AlZrRu₂ (space group P4/mmm, tetragonal) was studied in r2SCAN meta-GGA, where its Re(ε) at 633 nm equals 13 and its ε_2 at 633 nm equals 12.